Simulation summary

When the MgZn$_{2}$WN$_{4}$(100) surface [No. 121] (t$_{film}$ = 9.4 Å) is calculated with PET-OMat-S (machine-learned potential), the surface formation energy is 2.04 J m⁻².
We ran HSE06 on Cd at the In position (Cd$_{\mathrm{In}}$) in Zr$_{2}$InSn [No. 123] (substitution level 1/8) (remark: doubtful: it includes the strain energy of another functional's geometry) and found that its energy of substitution is 0.30 eV.
When Ta2NbV3Ge4 [Amm2] is calculated with PET-OMAD-S (machine-learned potential), the heat of formation is -0.35 eV per atom.
We ran r²SCAN on Ti$_{2}$In [No. 63] and found that its V/N is 18.4 A^3/atom.
We ran HSE06 on Se substituting for P (next to 2 Ga and 2 In) in InGa2Al2P5 [I-4m2] (20% Se) and found that its theoretical largest gap near E$_{F}$ is 1.691 eV and its theoretical HOMO-LUMO gap is 0.000 eV.
We ran GGA-PBEsol on the Nb$_{5}$IrRh$_{4}$(110) surface [No. 123] (t$_{film}$ = 8.0 Å) and found that its surface formation energy is 2.84 J m⁻².
We ran LDA on the MgHgI$_{2}$(11$\bar{2}$0) surface [No. 166] (t$_{film}$ = 10.2 Å) (remark: doubtful: it includes the strain energy of another functional's geometry) and found that its surface formation energy is 0.15 J m⁻².
We ran HSE06 on Fe at the vanadium position (Fe$_{\mathrm{V}}$) in rhombohedral vanadium trioxide (substitution level 1/16) (remark: doubtful: it includes the strain energy of another functional's geometry) and found that its energy of substitution is 3.32 eV.
We ran r2SCAN+D3(BJ) on Sc3PdAl3Si2 [P-62m] and found that its heat of formation is -0.87 eV per atom.
We ran r²SCAN on the (10-10) surface of CsNiI3 [P63/mmc] (6.8 Å film) (remark: not the ground state) and found that its largest single-site spin moment (m$_{max}$) is 1.446 Bohr magnetons.
When Bi substituting for Ge in Ti3Ge [I4/mmm] (1 in 9) is calculated with GGA-PBEsol, the energy of substitution is 1.49 eV.
We ran HSE06 on HfTiGe2O8 [Cm] and found that its cell length a is 10.46 Å, its cell parameter along the b axis is 3.765 Å and its c lattice constant is 7.510 Å.
We ran LDA on a (010)-oriented slab of IrRhAl$_{4}$ (slab thickness of about 7 Å, indexed in the ordered cell, Al atoms nearest the surface replaced with Pt) and found that its theoretical bandgap is 0.00 eV.
We ran HSE06 on the MgFe$_{4}$Sn$_{6}$(100) surface [No. 121] (t$_{film}$ = 9.8 Å) and found that its density of states N(E) averaged over approximately E$_{F}$ ± 0.2 eV is 0.316 states/eV per atom and its largest single-site spin moment (m$_{max}$) is 3.115 Bohr magnetons.
We ran PET-OMat-S (machine-learned potential) on neutral Rh on the Pt site (Rh$_{\mathrm{Pt}}$) (site 5 of 5) in WRhPt$_{14}$ [No. 123] (pure-element reservoirs, 32-atom supercell) and found that its E$_{form}$ is -0.04 eV.
We ran r²SCAN on a neutral N-site vacancy (V$_{\mathrm{N}}$) in Ti$_{4}$AlAsN$_{2}$ [No. 187] (32-atom supercell) and found that its density of states N(E) averaged over approximately E$_{F}$ ± 0.4 eV is 0.512 states/eV per atom.